| Crystal | System | Method | Remark | Core-level C 1s binding-energy shift (relative to C bonded to 2 N and C in gaseous HMe-amd) [eV] |
|---|---|---|---|---|
| hydroxylated α-cristobalite SiO₂(101) (single silanols, 4.9 OH/nm²) | C atom (in C4H11N2, which has no bond to the surface; bonded to 2 N and C) of reacted N,N'-dimethylacetamidine (turned into C4H11N2 (with H from the slab, with no bond to the surface)), θ = 0.61 nm⁻² | HSE06 ΔSCF on r²SCAN+rVV10 geometries | not checked against measurements; other products may be lower; less sure, as electrons probably drifted into a level that the hole pulls down | 1.85 |